First-principles data

According to DFT-PBEsol, the band of the bend of CH bonded to two C and Hf (the 2nd highest in wavenumber of 6 such; 2 modes per cell) at the reacting site before the step O-Hf(C5H5)2Cl* + H2O → O-Hf(C5H5)2(OH)* + HCl (earlier: HfCp2Cl2 binds at O-H and loses Cl as HCl) on hydroxylated α-cristobalite SiO2(101) (single silanols, 4.9 OH/nm²) (1.6 nm² cell) (remark: not checked against measurements) has an infrared intensity (per cell, field normal to the surface) of 0.1 km/mol.

At the DFT-PBEsol level, the band of the bend of SiH bonded to three Si (4 modes per cell) beside the reacting site before the step SiH3Cl(g) → SiH3* + Cl* (at two bonded surface atoms (bare Si and bare Si)) on Si(110) surface with all other sites capped by H (1.3 nm² cell) (remark: not checked against measurements) shows an infrared intensity (per cell, field normal to the surface) of 1.6 km/mol.